First-principles data

A surface Mo atom (bonded to H and 10 Mo, and to P of the adsorbate; level with the adsorbate-free surface's top heavy atom; one of 3 alike) beside reacted PH3 (split into P (on Mo) and 3 × H (on Mo)) on bare Mo(110) (coverage 0.89 per nm²) was studied in PBEsol ΔSCF on r2SCAN+rVV10 geometries (remark: its lab check passed, but had no case like this; other products may be lower), where its Fermi-referenced Mo 3d5/2 XPS binding energy calibrated to a single measured peak equals 227.81 eV and its molybdenum 3d5/2 core-electron binding energy shift (ΔCEBE) from the same level in the substrate equals -0.09 eV.